DFT results

HISS+SOC predicts that a (010) slab of Ca2MgO6W (No. 14) (5.6 Å thick film) has an electron affinity χ of 1.50 eV. r²SCAN predicts that a Te_Cd^{×} center in Cd2HgMg2Te5 (No. 5) (supercell size: 30 atoms) has an average nearest-neighbor outward relaxation at the defect site of 0.203 Å and a maximum host-atom displacement of 0.323 Å. GGA-PBEsol gives Fe4AsPO11 (P1) (remark: not the ground state) a calculated energy gap of 0.00 eV. r²SCAN predicts that NbWCo10Pt2Al2 (Imm2) has a volume of 12.3 A^3/atom. BEEF-vdW predicts that Ge4SeTe3 (No. 13) has a calculated energy gap of 0.47 eV. HSE06+D3(BJ) predicts that W2VMoS2Te5Se (P1) has a density of electronic states g(E) within roughly 0.4 eV on either side of the Fermi level of 0.272 states/eV per atom. optB86b-vdW gives a (100) slab of AlCaGaZn2 (No. 44) (12.2 Å thick film) (remark: doubtful) a density of electronic states g(E) within roughly 0.2 eV on either side of the Fermi level of 0.421 states/eV per atom. AM05 gives Bi substituting for Mo in Mo3Te4 (R-3) (1 in 12) (remark: doubtful: it includes the strain energy of another functional's geometry) a ΔE_sub of 2.50 eV. SCAN+rVV10 gives AgIn12Mg3 (No. 123) a density of electronic states g(E) within roughly 0.4 eV on either side of the Fermi level of 0.384 states/eV per atom. r2SCAN+rVV10 gives Ga19P15Sb6Sn2 (No. 8) (pair arrangement: intermediate) (remark: doubtful) a pair binding energy (negative = bound) of -0.158 eV. r2SCAN+D3(BJ) gives Se6SnTi2 (No. 162) a density of electronic states g(E) within roughly 0.4 eV on either side of the Fermi level of 0.262 states/eV per atom, a Voigt–Reuss–Hill shear modulus of 19.77 GPa, a polycrystalline Young's modulus (Hill) of 50.25 GPa, a second-order elastic constant C11 of 102.6 GPa, a second-order elastic constant C12 of 36.20 GPa and a second-order elastic constant C13 of 18.03 GPa. DFT-LDA predicts that a (010) slab of Cu2NiSn4 (No. 12) (10.3 Å thick film) has an electron work function of 4.63 eV.